Computed values

WV₄ (10-11) surface [R-3m, No. 166], 10.6 Å thin film; r2SCAN; WF: 3.76 eV
GaCuAu₄ (010) surface [Cmmm, No. 65], 21.7 Å thin film; r²SCAN+D3(BJ)-ATM; WF: 4.87 eV
Pd₆La₂P, slab cut parallel to the (0001) plane, about 11 Å thick, orientation given in the ordered crystal's axes, with nickel in place of the outermost palladium; HSEsol; WF: 3.86 eV
Ir3Ni [Pmmm], (110) surface, 4.4 Å film; HSEsol; WF: 5.51 eV